Simulation summary

θ-Al2O3 [C2/m], vacancy of Al, on the Al site with 4 O neighbours at a mean 1.77 Å, net spin 2 μB at charge -1 and 1 μB at charge -2, in a metastable form at charge -1 by hybrid DFT (HSE06) (remark: such values missed their lab check) -> relaxation energy (charge -1, from the geometry of charge -2) 1.13 eV, Huang Rhys factor (charge -1, from the geometry of charge -2) 16, effective phonon energy (charge -1, along the -1/-2 configuration coordinate) 60 meV, relaxation energy (charge -2, from the geometry of charge -1) 1.52 eV, Huang Rhys factor (charge -2, from the geometry of charge -1) 21, effective phonon energy (charge -2, along the -1/-2 configuration coordinate) 67 meV
diamond cubic Si, Siᵢ-Bi_Si pair, net spin 1 μB at charge +2 and 0 μB at charge +1, in a metastable form at charge +1 by DD-r2SCAN (remark: one charge is never the lowest (negative U); it has rearranged away from the named sites; the pair isn't bound at some charges; such values missed their lab check) -> relaxation energy (charge +2, from the geometry of charge +1) 0.29 eV, Huang Rhys factor (charge +2, from the geometry of charge +1) 16, effective phonon energy (charge +2, along the +2/+1 configuration coordinate) 18 meV, relaxation energy (charge +1, from the geometry of charge +2) 0.20 eV, Huang Rhys factor (charge +1, from the geometry of charge +2) 14, effective phonon energy (charge +1, along the +2/+1 configuration coordinate) 14 meV
HfZrO₄ [Pc], F_O, on the O site with 1 Hf + 2 Zr neighbours at a mean 2.11 Å, net spin 1 μB at charge 0 and 0 μB at charge -1 by HISS (remark: from an extrapolated curve; such values missed their lab check) -> relaxation energy (charge -1, from the geometry of charge 0) 1.12 eV, Huang Rhys factor (charge -1, from the geometry of charge 0) 33
monoclinic HfO₂ [P2₁/c], Zr_Hf-La_Hf pair, net spin 3 μB at charge +2 and 2 μB at charge +1 by hybrid DFT (HSE06) (remark: from an extrapolated curve; such values missed their lab check) -> relaxation energy (charge +2, from the geometry of charge +1) 1.02 eV, Huang Rhys factor (charge +2, from the geometry of charge +1) 33